First-principles data

formula & system & theory & remark & Ga 1s binding energy shift in the initial-state approximation, relative to the Ga mean in the pristine film [eV] & Ga 1s binding energy shift in the initial-state approximation, relative to the same atom without the defect [eV] \\
\hline
amorphous InGaZnO$_4$ & Ga atom (bonded to 4 O; 3.74 Å from the defect) at an O vacancy (charge 0; the missing O was bonded to 1 Ga and 3 Zn; nearest metals Ga at 1.5 Å, Zn at 1.5 Å, Zn at 2.6 Å, Zn at 2.7 Å and Ga at 3.6 Å) & r²SCAN & not checked against measurements; a learned potential made the glass; with the core hole its sign may differ & -0.15 & -0.11 \\